## Pr₂Rh₃Ge (space group R-3m)
r²SCAN results
E_form: -0.81 eV per atom

## K₃Mo₂Cl₉ (space group P6₃/m)
r2SCAN+U+rVV10 results
E_form: -1.73 eV per atom

## CaMg₂Al₆O₁₂ (space group P-6)
r²SCAN results
E_form: -3.21 eV per atom

## La₄CoInSb (space group Cmcm)
r²SCAN results
E_form: -0.63 eV per atom

## Fe₂NiIr (space group I4/mmm)
r²SCAN results
E_form: -0.11 eV per atom

## TiPd₂Au₂ (space group C2/m)
r²SCAN results
E_form: -0.47 eV per atom

## Zr₃Pd₄Ga₄ (space group Immm)
r²SCAN results
E_form: -0.68 eV per atom

## SrCa3Pt (space group C2)
r²SCAN results
E_form: -0.48 eV per atom

## Ba₆AgN₂ (space group C2/m)
r2SCAN+rVV10 results
E_form: -0.41 eV per atom

## CrNb2Te6 (space group P-1)
r2SCAN+rVV10 results
E_form: -0.45 eV per atom

## Ca₆V₂N₆H (space group R-3)
r²SCAN results
E_form: -1.24 eV per atom

## Ag₁₃In₂ (space group P-1)
r²SCAN results
E_form: -0.03 eV per atom

## BaMgRhSi (space group P4/nmm)
r²SCAN results
E_form: -0.56 eV per atom

## ZrCuSi₂ (space group P4/nmm)
r²SCAN results
E_form: -0.54 eV per atom

## Y5Te3 (space group P63/mcm)
r2SCAN+rVV10 results
E_form: -1.11 eV per atom

## Li₃YBr₄Cl₂ (space group C2)
r2SCAN+rVV10 results
E_form: -2.04 eV per atom

## Nb₂Ge (space group I4/mcm)
r²SCAN results
E_form: -0.43 eV per atom

## Li₂V(CO₃)(PO₄) (space group P2₁)
r2SCAN+U results
E_form: -2.33 eV per atom

## La₆NiCl₁₁ (space group C2/m)
r2SCAN+rVV10 results
E_form: -2.40 eV per atom

## Ba₂FeF₆ (space group Cmce)
r2SCAN+U results
E_form: -3.60 eV per atom

## AgGe₁₃Si₁₇P (space group Pm)
r²SCAN results
E_form: 0.05 eV per atom

## Rb₂U₃RuO₁₂ (space group R-3m)
r²SCAN results
E_form: -2.73 eV per atom

## Cs₅NaCl₆ (space group C2/m)
r2SCAN+rVV10 results
E_form: -2.24 eV per atom

## La₅PtAg₂ (space group Pbam)
r²SCAN results
E_form: -0.44 eV per atom

## Sc₂MgH₂ (space group I4/mmm)
r²SCAN results
E_form: -0.47 eV per atom

## SrNdAgS₃ (space group C2/m)
r²SCAN results
E_form: -1.84 eV per atom

## MnPtZn₂ (space group Pmmn)
r²SCAN results
E_form: -0.49 eV per atom

## Ba₂Ca₂BiSbS (space group I4mm)
r2SCAN+rVV10 results
E_form: -1.60 eV per atom

## Na₃NpPu₂Se₆ (space group C2/m)
r2SCAN+rVV10 results
E_form: -1.76 eV per atom

## C₁₂H₁₂N₂O₄S₂ (space group C2/c)
r2SCAN+rVV10 results
E_form: -0.25 eV per atom

## ZrCuIn (space group P6₃mc)
r²SCAN results
E_form: -0.32 eV per atom

## Cs₃Sr₂NpSe₆ (space group C2/m)
r2SCAN+rVV10 results
E_form: -1.77 eV per atom